Calculated properties

Formula & Space group & Theory & Remark & Heat of formation [eV per atom] \\
\hline
AgSn2Sb & R-3m & MACE-MPA-0 (machine-learned potential) & - & 0.07 \\
C6H6IN & P21/m & rVV10 & - & -0.09 \\
ordered Cs₀.₅K₀.₅MgSb₀.₇₅As₀.₂₅ & I4mm & r2SCAN & - & -0.75 \\
Ta₂NiBr₁₂ & P-1 & MS-PBEl & doubtful: it includes the strain energy of another functional's geometry & -0.73 \\